Task: estimate the TASK result for HfZr3Se6Te2 (P3m1).
Answer: density of states N(E) averaged over approximately E_F ± 0.4 eV 0.124 states/eV per atom

Q: What does r²SCAN+rVV10 give for the (001) surface of alpha-TeVO4 (P21/c) (12.1 Å film)?
A: The EA is 4.4 eV.

Task: estimate the PET-MAD-S 1.6 (machine-learned potential) result for a (100) slab of ScAlGe (P4/nmm) (11.6 Å thick film).
Answer: surface formation energy 1.2 J m-2

Q: What does r²SCAN+D4+SOC give for the Li_i^0 defect in Sr2BeP2 (Cmc2_1) (30-atom cell, chemical potentials of the pure elements) (remark: doubtful: it includes the strain energy of another functional's geometry)?
A: The formation enthalpy is 0.1 eV.

Task: estimate the hybrid DFT (HSE06) result for a (100) slab of Hf5TiN5 (C2/m) (9.4 Å thick film).
Answer: calculated VBM–CBM gap 0.0 eV

Q: What does DFT (r2SCAN) give for Y3Rh2AuIn3 (P31m)?
A: The length of lattice vector a is 7.649 Å and the c-axis length is 3.857 Å.

Task: estimate the r²SCAN+rVV10 result for a (001) slab of CoVO4 (C2/m) (5.9 Å thick film).
Answer: highest spin magnetic moment among all atomic sites 2.467 Bohr magnetons

Q: What does hybrid DFT (HSE06) give for Cu substituting for Ge in α-GeSe (Pnma) (1 in 16) (remark: doubtful: it includes the strain energy of another functional's geometry)?
A: The substitution energy E_sub is 0.6 eV.

Q: What does hybrid DFT (HSE06) give for the (111) surface of Rh3Sn (Pm-3m) (4.5 Å film)?
A: The vacuum work function is 4.6 eV.

Q: What does DFT (r2SCAN) give for the (10-10) surface of CoPt5 (P-62m) (4.1 Å film)?
A: The vacuum work function is 5.1 eV.

Q: What does DFT-PBEsol give for the Pt_Si^0 defect (site 1 of 3) in Y2PtNi3Si4 (P-4m2) (30-atom cell, chemical potentials of the pure elements)?
A: The formation enthalpy is 1.0 eV.

Task: estimate the DFT-PBEsol result for a (110) slab of Hf2RuZn (P4/mmm) (11.4 Å thick film).
Answer: surface formation energy 2.0 J m-2

Task: estimate the r²SCAN+rVV10+SOC result for 14H polytype of lead(II) iodide.
Answer: ΔH_f -0.9 eV/atom
Measurements on PbI2 (P-3m1) find a formation enthalpy of -175 kJ/mol (298 K).

Q: What does DFT-PBEsol give for the V_Cu^0 defect (10-fold site) in LaNiCu2 (R3m) (32-atom cell, chemical potentials of the pure elements)?
A: The formation enthalpy is 0.8 eV.

Q: What does r²SCAN-L give for Mg2ScZn (P4mm) (remark: doubtful: it includes the strain energy of another functional's geometry)?
A: The ΔH_f is -0.1 eV/atom.

Task: estimate the DFT (r2SCAN) result for the V_Ga^0 defect in Ti4GaGe7 (C2) (calculated in a cell of 48 atoms).
Answer: max. displacement of host atoms 0.129 Å

Q: What does hybrid DFT (HSE06) give for TiNb2Mo5 (I4/mmm)?
A: The compression modulus is 237 GPa.

Task: estimate the MACE-MPA-0 (machine-learned potential) result for a neutral Au vacancy (next to 4 Au, 3 Cu and 5 Pd) in Pd3Au4Cu (C2/m) (32-atom cell, from the pure elements).
Answer: formation enthalpy 1.2 eV

Q: What does hybrid DFT (HSE06) give for Re substituting for Cu in Cu2ZnSnSe4 (I-42m) (1 in 8) (remark: doubtful: the moment doesn't fit the electron count, so bands are partly filled on this k-mesh)?
A: The calculated largest gap near E_F is 0.247 eV, the calculated electronic gap between occupied and empty levels is 0.000 eV, the total spin magnetic moment of the cell is 1.25 Bohr magnetons and the highest spin magnetic moment among all atomic sites is 0.490 Bohr magnetons.
In experiments on undoped Cu2ZnSnSe4 (kesterite), the band gap is 1.0 eV (direct).

Q: What does TASK give for a neutral O interstitial in Mg6MnO8 (Fm-3m) (30-atom cell)?
A: The total spin magnetic moment of the cell is 6 Bohr magnetons and the highest spin magnetic moment among all atomic sites is 3.049 Bohr magnetons.

Q: What does r²SCAN+rVV10 give for ScBi3O6 (P21/c)?
A: The hole effective mass (harmonic mean over directions) is 0.959 m_0.

Task: estimate the PBEsol+DMFT result for the Ni_Co defect in Sc2Ru3Co (R-3m) (substitution level 1/4).
Answer: largest long-lived d-shell local moment in the paramagnetic state 0.378 Bohr magnetons and largest instantaneous d-electron local moment 1.533 Bohr magnetons

Task: estimate the N12 result for PbCd3Se4 (Pm) (remark: doubtful: it includes the strain energy of another functional's geometry).
Answer: ΔH_f -0.4 eV/atom

Q: What does HSE12 give for Ga2Al2NP3 (P3m1)?
A: The calculated minimum direct energy gap is 1.161 eV and the hole effective mass (harmonic mean over directions) is 0.336 m_0.